RPBE + a Boltzmann size-effect model gives Ag (space group Fm-3m) (averaged over orientations, single crystal with fully diffuse surfaces) (remark: not checked against measurements) a 295 K resistivity of a square nanowire, 5 nm × 5 nm cross-section of 19.6 μΩ·cm, a 295 K resistivity of a square nanowire, 10 nm × 10 nm cross-section of 10.9 μΩ·cm, a 295 K resistivity of a square nanowire, 20 nm × 20 nm cross-section of 6.52 μΩ·cm and a 295 K resistivity of a square nanowire, 50 nm × 50 nm cross-section of 3.84 μΩ·cm.
r2SCAN-D4//PBE0-D3(BJ) gives the gas-phase reaction SiH3(NsBu2) + HF → SiH2F(NsBu2) + H2 (remark: not checked against measurements; the barrier from the reactants' complex may be much higher) an apparent enthalpy barrier of the single step at 298 K, relative to infinitely separated reactants of 90.0 kJ mol⁻¹.
HSE06 on r2SCAN geometries predicts that an In atom (bonded to 6 O; 2.64 Å from the defect) at interstitial H (charge -1; as a hydroxyl; nearest metals In at 2.6 Å, In at 2.6 Å, In at 3.2 Å, Ga at 3.2 Å and In at 3.3 Å) in amorphous In-Ga-O with In:Ga = 3:1 (remark: such values missed their lab check, which had only other elements; a learned potential made the glass; it may ionize in a larger cell; metals trap two of the electrons, and in HSE06 such forms are almost never as stable as charge +1) has an indium-115 quadrupolar coupling C_Q of 141 MHz.
HSE06 ΔSCF on r2SCAN geometries gives the As_Si–N_i pair in 4H-SiC (4H polytype, charge 0, on the Si site with 4 C at 1.89 to 1.90 Å, atom: N with 1 C at 1.42 Å and 3 Si at 1.65 to 2.02 Å, part of the defect) (remark: such values missed their lab check) a N 1s XPS chemical shift vs. N on the C site (q = +1) of -2.59 eV.
ωB97M-V/SMD//B3LYP-D4 gives the first transition state in the aqueous cleavage of the Si-O bond of Si(C3H7)(OH)2-OSiH3 (a cluster model of a low-k film or a silane's monolayer) by F⁻ (3 further explicit waters, etchant at 1 mol/L, associative path; at this point: Si-F forms) a Wiberg bond index of the Si–O bond to the leaving group of 0.65, an intrinsic atomic orbital (IAO) charge on the Si center of 1.79 e, a q_IAO(leaving O) of -1.02 e and a forming-bond Si–F Wiberg index of 0.20.
scalar-relativistic r2SCAN predicts that a pair of neutral Sc and I atoms in vacuum (lowest electronic state found, classical scattering by the repulsive part of the potential, Sc striking I at rest, by laboratory energy) (remark: not checked against measurements) has a Sn(E = 135 eV) of 260 eV Å², a Sn(E = 406 eV) of 464 eV Å², a Sn(E = 1354 eV) of 772 eV Å² and a Sn(E = 4063 eV) of 1170 eV Å².
r2SCAN+rVV10 gives a polar o-phase (Pca21) ZrO2 (101) film with 8 layers of metal ions and vacuum on both sides (polar axis c, with 1 × (F⁻ added on the positive face and O replaced by F on the negative face) per 37 Å² cell) (remark: not checked against measurements) a mean cation Bader charge QB in cation layer 1 from the positively polarised surface of 2.63 e, a mean cation Bader charge QB in cation layer 2 from the positively polarised surface of 2.67 e, a mean cation Bader charge QB in cation layer 3 from the positively polarised surface of 2.68 e, a mean cation Bader charge QB in cation layer 4 from the positively polarised surface of 2.68 e, a mean cation Bader charge QB in cation layer 5 from the positively polarised surface of 2.68 e and a mean cation Bader charge QB in cation layer 6 from the positively polarised surface of 2.68 e.
scalar-relativistic r2SCAN gives an isolated pair of neutral O and Ga atoms (lowest electronic state found) a gap from the lowest to the next electron configuration found with the atoms 0.7 Å apart of 0.29 eV and a gap from the lowest to the next electron configuration found with the atoms 0.8 Å apart of 0.39 eV.